DFT results

SnMoS4 in C2/m
functional: PBE+D3(BJ)
heat of formation: -0.4 eV atom⁻¹

N4SiSnZn2 in Pc, No. 7
functional: PET-OMAD-S (machine-learned potential)
heat of formation: -0.5 eV atom⁻¹

Al2As3Ga4I3 in Cm, No. 8
functional: rVV10
heat of formation: -0.3 eV atom⁻¹

cubic Ba2O6TaY
functional: DFT (PBE)
remark: doubtful: it includes the strain energy of another functional's geometry
heat of formation: -3.2 eV atom⁻¹

Ga4As3Sb in Cm
functional: DFT (PBEsol)
heat of formation: -0.2 eV atom⁻¹

β-InSe, free-standing 2D crystal, 1L
functional: PET-OMat-S+D3(BJ) (machine-learned potential)
heat of formation: -0.4 eV atom⁻¹

Ni3Sb2Sn2 in C2/m, No. 12
functional: MACE-MPA-0 (machine-learned potential)
heat of formation: -0.2 eV atom⁻¹

β-Cu2HgI4 in I-42m, No. 121
functional: PET-OMat-S+D3(BJ) (machine-learned potential)
heat of formation: -0.4 eV atom⁻¹